* LiCl in #71, $\mathrm{Se_{Cl}}$ center, under +1.6% of biaxial strain in the (110) plane, 1 in 16: DFT-PBEsol lattice constant a 3.617 Å, lattice constant b 3.636 Å, lattice constant c 5.142 Å, mean distance from the doped site to its 6 nearest neighbours 2.647 Å, change in volume per atom 1.854 %
* rhombohedral Sb in #166, (0001) surface plane, 11.0 Å film: PBEsol+SOC theoretical band gap 0.00 eV [observed: bulk Sb (amorphous): band gap 0.1 eV]
* CuCo in #59, (001) surface plane, 15.0 Å film: PET-OMat-S (machine-learned potential) surface energy 1.80 J/m²
* Al$_{12}$NbTaTi$_2$ in #47, neutral $\mathrm{Ta_{Al}}$ center (site 1 of 6), 32-atom cell: DFT (r2SCAN) mean outward shift of the defect site's first shell of neighbours 0.025 Å, largest shift of a host atom 0.072 Å
* NbGaO$_4$ in #65, (010) surface plane, 13.4 Å film: RPBE electron affinity 5.10 eV
* Mo$_2$W$_2$S$_7$Se in #8, $\mathrm{Sb_{S}}$ center (site 4 of 7), 1 in 14: PBE+D3(BJ) substitution energy 2.68 eV
* YGaO$_3$ in #167: DFT (r2SCAN) energy of formation -2.95 eV per atom
* Ga$_2$InAlP$_4$ in #121: DFT-PBEsol theoretical band gap 1.44 eV
* Al$_3$InP$_2$As$_2$ in #6, $\mathrm{Si_{P}}$ center (next to 3 Al and 1 In), under +2.4% of biaxial strain in the (001) plane ({0001} on the underlying hexagonal axes), 1 in 8: DFT-PBE substitution energy 1.96 eV
* Hg2SSe in P3m1: PET-OMAD-S (machine-learned potential) bulk modulus 54 GPa
* Pb$_3$O$_4$ in #135, neutral $\mathrm{V_{O}}$ center (site 2 of 2), 28-atom cell, O-rich: DFT-PBEsol (remark: doubtful) defect formation energy 2.31 eV
* MoGeSi in #107: DFT (r2SCAN) (remark: doubtful) density of states within about 0.2 eV of the Fermi level 0.083 states/eV per atom